According to r²SCAN+rVV10, a shorted PbTiO3-based FeCAP (P4mm phase, (001) orientation) with Ir(001) electrodes (17 cation planes thick, ending in TiO2, fcc Ir strained to fit the film, abrupt single-domain model, planes counted from the interface that the polarization points away from) (remark: not checked against measurements) has a mean cation Bader charge q_Bader in cation plane 13 of 2.29 e, a mean cation Bader charge q_Bader in cation plane 14 of 1.43 e, a mean cation Bader charge q_Bader in cation plane 15 of 2.28 e, a mean cation Bader charge q_Bader in cation plane 16 of 1.43 e and a mean cation Bader charge q_Bader in cation plane 17 of 2.03 e.
According to r²SCAN+rVV10, the Ruddlesden-Popper form of Sr2TiO4 (I4/mmm, zero stress, ideal RP cell axes, a ≤ b) has a unit cell parameter a of 3.876 Å, a lattice parameter b of 3.876 Å, a length of lattice vector c of 12.556 Å and a cell volume divided by the number of formula units of 94.31 Å3.
According to RPBE//rev-vdW-DF2, Zn(C2H5)F(ads) → Zn(C2H5)(ads) + F(ads) on the Mo(110) surface (remark: no saddle, as the path falls straight to the products; the top lies below the separated reactants or products) has a proposed-path barrier height above the adsorbed initial state of -0.60 eV and an E_a,app along the proposed path (gas-phase reactant as reference) of -1.13 eV.
According to PBE0-D3(BJ)//ωB97X-D3(BJ), the gas-phase dissociative electron attachment e⁻ + Sn(OH)(Me-amd) → Sn(OH)⁻ + Me-amd (Me-amd: N,N'-dimethylacetamidinato) (remark: not checked against measurements) has a thermochemical threshold at 0 K of 2.51 eV.
At the optB88-vdW//rev-vdW-DF2 level, the MoF6 adsorbate on a tetragonal MoSi2(112) slab with Si termination and a pre-existing F adlayer of 9.7 atoms nm⁻² (1.24 nm² of surface per periodic cell) (remark: the same calculation in rev-vdW-DF2 missed its lab check on clean surfaces; the surface itself rearranges; the layer rearranges into a higher form than its reference, and a lower one may exist; an adsorbed state may be short-lived; a ligand has nearly left the adsorbed molecule; may include a further rebuilding of the surface) shows a ΔE_ads relative to the clean surface (positive = weaker adsorption) of 1.57 eV.
At the TASK on r²SCAN geometries level, SiGe (F-43m) at 6.25% Sb occupancy of the Ge site (1.5×10²¹ Sb atoms per cm³) (ordered alloy, periodically repeated neutral dopants, lattice constants fixed at the undoped r2SCAN values, no SOC) (remark: the same calculation in HSE06 missed its lab check) shows an optical mass for the same number of electrons added to the frozen bands of the undoped host of 0.383 m0 and a bare plasma energy for the same number of electrons in the rigid bands of the undoped host of 2.30 eV.
At the PBEsol level, the flat-layered hexagonal phase of ZnO, with out-of-plane buckling not allowed (coherent with the wurtzite (0001) plane under -1% biaxial strain) (remark: not checked against measurements) shows an a lattice parameter of 3.197 Å and a unit-cell dimension along the c axis of 4.982 Å.
At the transition-state theory on r²SCAN+rVV10 level, the reaction N-H* + SiCl4 → N-SiCl3* + HCl on a-Si2N2O (NH2: 1.7 nm⁻², OH: 3.4 nm⁻², NH: 3.4 nm⁻²) (1.18 nm² supercell, gas pressure 10 Pa) (remark: this method missed its lab check on sticking probabilities; its edge-sharing tetrahedra may be unusually reactive; one patch of a glass that a learned potential made; the adsorbed by-product has given its proton to another atom; the slab has a lower form) shows a log10 of the net turnover frequency in s⁻¹ at 150 °C, neglecting competing reactions of -2.0, a log10 of the net turnover frequency in s⁻¹ at 250 °C, neglecting competing reactions of -1.8, a log10 of the net turnover frequency in s⁻¹ at 350 °C, neglecting competing reactions of -1.6 and a log10 of the net turnover frequency in s⁻¹ at 450 °C, neglecting competing reactions of -1.5.
According to dielectric-dependent range-separated hybrid r²SCAN, germanium atom replacing sulfur in a free-standing 1T-SnS2 monolayer (remark: the same atoms are lower as another defect; one charge is never the lowest in HSE06 (negative U); such values missed their lab check) has a (2+/+) level relative to the valence band maximum of 1.71 eV, a (2+/+) level's depth below the conduction band minimum of 1.88 eV, a defect level ε(+2/+1) with respect to the vacuum level of -6.32 eV, a (+/0) level relative to the valence band maximum of 1.48 eV, a (+/0) level's depth below the conduction band minimum of 2.10 eV and a defect level ε(+1/0) with respect to the vacuum level of -6.54 eV.
According to ωB97M-V/C-PCM//B3LYP-D4, the attack of water on silicon (modeled by the SiH(SiH3)2-H cluster), aided by H3PO4(aq), with rupture of the Si–H bond (direct reaction in 1 M etchant without forming an adduct, 3 extra explicit solvent waters) (remark: this method missed its lab check) has a G_rel of the reactant complex (RC) at 25 °C, with the infinitely separated reactants set to zero of 34.4 kJ mol⁻¹, a Gibbs free energy of activation for Si–O bond formation, Si–H bond cleavage and 4 H transfers at 25 °C relative to the separated reactants of 142.9 kJ mol⁻¹ and a Gibbs free energy of the product complex relative to the separated reactants at 25 °C of -16.8 kJ mol⁻¹.
At the r2SCAN level, an O dopant on a N site complexed with the N vacancy in β-Si3N4 (space group P63/m, no. 176) (charge state 0, on the N site with 3 Si neighbors at 1.73 Å and the N site with 3 Si neighbors at 1.73–1.74 Å) (remark: the vacancy's electrons may be shared out unevenly) shows a mean QTAIM charge q(N) of 2 atoms 3.5 Å from the centre of the defect of -2.31 e, a q_Bader(N) for one atom 3.6 Å from the defect center of -2.28 e, a mean QTAIM charge q(N) of 2 atoms 4.0 Å from the centre of the defect of -2.31 e and a mean QTAIM charge q(N) of 2 atoms 4.2 Å from the centre of the defect of -2.32 e.
At the r²SCAN+rVV10 level, Hf(OMe)4 adsorbed on TiN(111), with a full layer of NH in the places of the next N (coverage 1.08 × 10¹⁴ cm⁻², molecular state) (remark: an idealized termination) shows a deformation energy of the surface of 0.78 eV, an E(adsorbate in adsorbed geometry) − E(relaxed free adsorbate) of 2.84 eV, an interaction energy between the distorted adsorbate and distorted surface of -4.75 eV and a change in nonlocal dispersion energy on adsorption of -0.82 eV.